Simulation summary

DFT-LDA run on Co7Pd4Ni3 (P3m1) (remark: doubtful: it includes the strain energy of another functional's geometry) finished: formation enthalpy = 0.1 eV atom⁻¹
PET-OMat-S (machine-learned potential) run on Ti2RhSi2 (C2/m) finished: formation enthalpy = -0.8 eV atom⁻¹
rev-vdW-DF2 run on PbFAt (P4/nmm) finished: formation enthalpy = -1.6 eV atom⁻¹
DFT (PBEsol) run on Sc2BiSe (R-3m) finished: formation enthalpy = -1.2 eV atom⁻¹
TM run on La2BiSbO8 (C2) (remark: doubtful: it includes the strain energy of another functional's geometry) finished: formation enthalpy = -2.3 eV atom⁻¹
r2SCAN+D3(BJ) run on ordered SbSe0.5S1.5 (Cm) finished: formation enthalpy = -0.3 eV atom⁻¹
hybrid DFT (HSE06) run on HfGe2 (hafnium digermanide) (P6_222) (remark: doubtful: it includes the strain energy of another functional's geometry) finished: formation enthalpy = -0.5 eV atom⁻¹
DFT (r2SCAN) run on KH2MnPO5 (Pmn2_1) (remark: not the ground state) finished: formation enthalpy = -2.0 eV atom⁻¹
r2SCAN+SOC run on Pt4PdZn5 (P4/mmm) (remark: doubtful: it includes the strain energy of another functional's geometry) finished: formation enthalpy = -0.6 eV atom⁻¹
HSE06+D3(BJ) run on ordered Hf0.25Zr0.75SeTe (Cm) (remark: doubtful: it includes the strain energy of another functional's geometry) finished: formation enthalpy = -1.3 eV atom⁻¹
r2SCAN+D3(BJ) run on TiSn3S3Se5 (Pm) finished: formation enthalpy = -0.7 eV atom⁻¹
DFT (r2SCAN) run on ZrTaCo4 (F-43m) (remark: doubtful) finished: formation enthalpy = -0.1 eV atom⁻¹
r2SCAN+rVV10 run on CdSnAt4 (P2_1/m) finished: formation enthalpy = -0.7 eV atom⁻¹
hybrid DFT (HSE06) run on La3TiAlS7 (P6_3) finished: formation enthalpy = -2.1 eV atom⁻¹
hybrid DFT (HSE06) run on La2GaSi5 (Amm2) finished: formation enthalpy = -0.4 eV atom⁻¹
LAK run on Cs2SrSn2S4 (C2/m) (remark: doubtful: it includes the strain energy of another functional's geometry) finished: formation enthalpy = -1.3 eV atom⁻¹